{"formula": "a-InGaZnO₄ at a low density of 5.53 g/cm³", "case": "O atom (bonded to 1 In, 1 Ga and 1 Zn at 1.84 to 2.07 Å), quenched sample no. 4, free of defects", "xc": "r²SCAN with semicore states", "remark": "such values missed their lab check; a learned potential made the glass", "¹⁷O quadrupole coupling C_Q (eQV_zz/h) [MHz]": 4.82}